Computed values

Crystal; Space group; Theory; Electronic DOS in a window of about ±0.2 eV centered on the Fermi energy [states/eV per atom]
Zr2IrP; P21/m, monoclinic; r2SCAN+rVV10; 0.630